DFT results

beta-silicon nitride in #176, P incorporated on the Si sublattice neighboring interstitial O, charge 0, spin 1/2, about Cs symmetry, nucleus: N with 2 Si at 1.72 Å, with the most spin | PBEsol on HSE06 geometries | ¹⁴N Fermi contact hyperfine constant 16.7 MHz | ¹⁴N anisotropic hyperfine constant b (A∥ = a + 2b) 31.2 MHz | ¹⁴N NQCC 4.30 MHz | N↑ − N↓ in the atom's Voronoi cell 0.660 electrons